Calculated properties

Formula	Space group	System	Theory	Result
YScN2	No. 123	-	SCAN	harmonic average of the effective mass of holes over crystal directions 0.364 m₀
Li2TaNbO6	No. 5	+2% biaxial strain in the (100) plane, other dimensions held	SCAN	harmonic average of the effective mass of holes over crystal directions 1.609 m₀
MgAl2H8	-	two-dimensional structure, +1.5% biaxial strain in its plane	LAK	ionization potential 8.21 eV
ScIn3N4	Pm-3m	-	DFT (PBE)	lowest optical phonon frequency at Γ (imaginary shown as negative) 115.2 cm^-1